Computed values

GGA-PBEsol predicts that HfCu3Se3S (R3m) has a speed of sound (longitudinal, polycrystalline) of 3.118 km s⁻¹, a S-wave velocity of the polycrystalline material of 1.701 km s⁻¹ and a Debye temperature Θ_D from the average sound velocity of 203.0 K. GGA-PBEsol gives MoVC (P21/m) a speed of sound (longitudinal, polycrystalline) of 7.737 km s⁻¹, a S-wave velocity of the polycrystalline material of 4.438 km s⁻¹ and a Debye temperature Θ_D from the average sound velocity of 651.0 K. PET-OMAD-S (machine-learned potential) predicts that W3Ta (Pm-3n) has a speed of sound (longitudinal, polycrystalline) of 4.747 km s⁻¹, a S-wave velocity of the polycrystalline material of 2.465 km s⁻¹ and a Debye temperature Θ_D from the average sound velocity of 323.0 K. SevenNet-l3i5 (machine-learned potential) gives MnZn12 (Im-3) a speed of sound (longitudinal, polycrystalline) of 3.367 km s⁻¹, a S-wave velocity of the polycrystalline material of 1.113 km s⁻¹ and a Debye temperature Θ_D from the average sound velocity of 152.0 K. GGA-PBEsol predicts that CuAg2C3N3Se2S (Cm) has a speed of sound (longitudinal, polycrystalline) of 3.683 km s⁻¹, a S-wave velocity of the polycrystalline material of 1.594 km s⁻¹ and a Debye temperature Θ_D from the average sound velocity of 192.9 K. GGA-PBEsol predicts that LaYP2 (P4/mmm) has a speed of sound (longitudinal, polycrystalline) of 5.575 km s⁻¹, a S-wave velocity of the polycrystalline material of 3.274 km s⁻¹ and a Debye temperature Θ_D from the average sound velocity of 372.5 K. GGA-PBEsol gives Cu3SbTe2S2 (Cmm2) a speed of sound (longitudinal, polycrystalline) of 3.771 km s⁻¹, a S-wave velocity of the polycrystalline material of 1.358 km s⁻¹ and a Debye temperature Θ_D from the average sound velocity of 161.8 K. MACE-MPA-0 (machine-learned potential) predicts that CdY3C (Pm-3m) has a speed of sound (longitudinal, polycrystalline) of 4.870 km s⁻¹, a S-wave velocity of the polycrystalline material of 2.799 km s⁻¹ and a Debye temperature Θ_D from the average sound velocity of 321.5 K. r²SCAN gives PtCo2Pd (P4mm) (remark: doubtful: it relaxed to a cell whose proportions differ from the given one's by over 8%) a speed of sound (longitudinal, polycrystalline) of 4.909 km s⁻¹, a S-wave velocity of the polycrystalline material of 2.491 km s⁻¹ and a Debye temperature Θ_D from the average sound velocity of 352.0 K. SevenNet-0 (machine-learned potential) predicts that Ta3PtN (Pm-3m) has a speed of sound (longitudinal, polycrystalline) of 4.581 km s⁻¹, a S-wave velocity of the polycrystalline material of 2.055 km s⁻¹ and a Debye temperature Θ_D from the average sound velocity of 279.3 K. GGA-PBEsol gives BaSrCaS3 (C2/m) a speed of sound (longitudinal, polycrystalline) of 5.031 km s⁻¹, a S-wave velocity of the polycrystalline material of 2.908 km s⁻¹ and a Debye temperature Θ_D from the average sound velocity of 321.0 K. GGA-PBEsol gives Cd6Se3Te2S (P31m) a speed of sound (longitudinal, polycrystalline) of 3.491 km s⁻¹, a S-wave velocity of the polycrystalline material of 1.619 km s⁻¹ and a Debye temperature Θ_D from the average sound velocity of 175.9 K. GGA-PBEsol predicts that Sn3PbO8 (Pm) has a speed of sound (longitudinal, polycrystalline) of 4.843 km s⁻¹, a S-wave velocity of the polycrystalline material of 2.575 km s⁻¹ and a Debye temperature Θ_D from the average sound velocity of 372.9 K. GGA-PBEsol predicts that ordered Mo0.5W1.5IrCu (C222) has a speed of sound (longitudinal, polycrystalline) of 4.899 km s⁻¹, a S-wave velocity of the polycrystalline material of 2.236 km s⁻¹ and a Debye temperature Θ_D from the average sound velocity of 310.2 K. PET-OMAD-S (machine-learned potential) predicts that FeSi (iron monosilicide) (R-3m) has a speed of sound (longitudinal, polycrystalline) of 7.719 km s⁻¹, a S-wave velocity of the polycrystalline material of 4.281 km s⁻¹ and a Debye temperature Θ_D from the average sound velocity of 654.6 K. Measurements on FeSi (ε, P213) find a Debye temperature of 494 K (powder, 300 to 850 K, from temperature dependence of Mössbauer absorption area, Mössbauer f-factor). GGA-PBEsol gives FePt2In (P4/mmm) (remark: not the ground state) a speed of sound (longitudinal, polycrystalline) of 4.194 km s⁻¹, a S-wave velocity of the polycrystalline material of 1.919 km s⁻¹ and a Debye temperature Θ_D from the average sound velocity of 259.4 K. SevenNet-0 (machine-learned potential) predicts that CeAg2Ga (Fm-3m) has a speed of sound (longitudinal, polycrystalline) of 3.258 km s⁻¹, a S-wave velocity of the polycrystalline material of 0.987 km s⁻¹ and a Debye temperature Θ_D from the average sound velocity of 120.4 K. PET-OMat-S (machine-learned potential) gives FeGaSi (F-43m) a speed of sound (longitudinal, polycrystalline) of 5.430 km s⁻¹, a S-wave velocity of the polycrystalline material of 2.481 km s⁻¹ and a Debye temperature Θ_D from the average sound velocity of 344.0 K. GGA-PBEsol gives TiTa2W3 (Cmm2) a speed of sound (longitudinal, polycrystalline) of 4.564 km s⁻¹, a S-wave velocity of the polycrystalline material of 2.216 km s⁻¹ and a Debye temperature Θ_D from the average sound velocity of 292.1 K. GGA-PBEsol predicts that BaSrW2O8 (I-4) has a speed of sound (longitudinal, polycrystalline) of 4.018 km s⁻¹, a S-wave velocity of the polycrystalline material of 2.099 km s⁻¹ and a Debye temperature Θ_D from the average sound velocity of 280.8 K. GGA-PBEsol gives Ta3Nb3MoW2Mn3 (Imm2) a speed of sound (longitudinal, polycrystalline) of 5.372 km s⁻¹, a S-wave velocity of the polycrystalline material of 2.781 km s⁻¹ and a Debye temperature Θ_D from the average sound velocity of 373.8 K. GGA-PBEsol predicts that TiNbGe2Si2 (C2) has a speed of sound (longitudinal, polycrystalline) of 6.973 km s⁻¹, a S-wave velocity of the polycrystalline material of 4.262 km s⁻¹ and a Debye temperature Θ_D from the average sound velocity of 569.6 K. SevenNet-0 (machine-learned potential) gives TiNbMn4 (F-43m) a speed of sound (longitudinal, polycrystalline) of 5.572 km s⁻¹, a S-wave velocity of the polycrystalline material of 1.953 km s⁻¹ and a Debye temperature Θ_D from the average sound velocity of 280.8 K. GGA-PBEsol gives Si2Te3S (C2) a speed of sound (longitudinal, polycrystalline) of 2.772 km s⁻¹, a S-wave velocity of the polycrystalline material of 1.637 km s⁻¹ and a Debye temperature Θ_D from the average sound velocity of 174.2 K. GGA-PBEsol gives Y3HfZr2P6 (C2/m) a speed of sound (longitudinal, polycrystalline) of 6.118 km s⁻¹, a S-wave velocity of the polycrystalline material of 3.542 km s⁻¹ and a Debye temperature Θ_D from the average sound velocity of 434.1 K. PET-MAD-S 1.6 (machine-learned potential) gives Al4PN3 (P-43m) a speed of sound (longitudinal, polycrystalline) of 10.10 km s⁻¹, a S-wave velocity of the polycrystalline material of 5.826 km s⁻¹ and a Debye temperature Θ_D from the average sound velocity of 827.5 K. PET-MAD-S 1.6 (machine-learned potential) predicts that Ir7Al (Fm-3m) has a speed of sound (longitudinal, polycrystalline) of 4.842 km s⁻¹, a S-wave velocity of the polycrystalline material of 2.824 km s⁻¹ and a Debye temperature Θ_D from the average sound velocity of 386.0 K. CAM-B3LYP predicts that ordered RbCd0.5Zn0.5F3 (Fm-3m) has a speed of sound (longitudinal, polycrystalline) of 4.818 km s⁻¹, a S-wave velocity of the polycrystalline material of 2.534 km s⁻¹ and a Debye temperature Θ_D from the average sound velocity of 337.9 K. GGA-PBEsol predicts that Mo2IrRu5Al4 (I4/mmm) has a speed of sound (longitudinal, polycrystalline) of 6.452 km s⁻¹, a S-wave velocity of the polycrystalline material of 3.553 km s⁻¹ and a Debye temperature Θ_D from the average sound velocity of 493.9 K. GGA-PBEsol predicts that TiRhNi2 (I4/mmm) has a speed of sound (longitudinal, polycrystalline) of 6.229 km s⁻¹, a S-wave velocity of the polycrystalline material of 3.280 km s⁻¹ and a Debye temperature Θ_D from the average sound velocity of 474.2 K. r²SCAN gives Ca3MgAg5La3 (Imm2) a speed of sound (longitudinal, polycrystalline) of 3.533 km s⁻¹, a S-wave velocity of the polycrystalline material of 1.811 km s⁻¹ and a Debye temperature Θ_D from the average sound velocity of 201.3 K. GGA-PBEsol gives Zn3TeO2 (Cmc21) a speed of sound (longitudinal, polycrystalline) of 4.728 km s⁻¹, a S-wave velocity of the polycrystalline material of 2.201 km s⁻¹ and a Debye temperature Θ_D from the average sound velocity of 295.0 K.